Simulation summary

1. HfSnSe3Te (P3m1): r²SCAN+D3(BJ) (remark: without LO-TO splitting) ω_max(Γ) 254 cm⁻¹
2. MgGa2Se4 (Fd-3m), on the lattice of MgSc2Se4: r2SCAN (remark: without LO-TO splitting) ω_max(Γ) 245 cm⁻¹
3. InGa2P2Sb (Imm2), uniaxially strained by -2.25% along [010], zero transverse strain: r2SCAN (remark: without LO-TO splitting) ω_max(Γ) 346 cm⁻¹
4. Be3CdSe2Te2 (R3m): PBEsol (remark: without LO-TO splitting) ω_max(Γ) 545 cm⁻¹